formula & space group & functional & result \\
\hline
hexagonal Ti$_2$Co$_3$Ni$_3$ & P6$_3$/mmc, hexagonal & r2SCAN & bulk modulus 198 GPa \\
orthorhombic Cs$_3$Zn$_2$InBi$_3$ & Pmmn, orthorhombic & r2SCAN+rVV10 & mean atomic volume 37.0 A^3/atom \\
tetragonal Na$_2$CaGeO$_4$ & I$\bar{4}$, tetragonal & HSE06 & net magnetic moment μ 0.00 Bohr magnetons per atom \\
CaLu2ZrTe6 & C2/m & r2SCAN+rVV10 & G 20 GPa; Young's modulus 50 GPa \\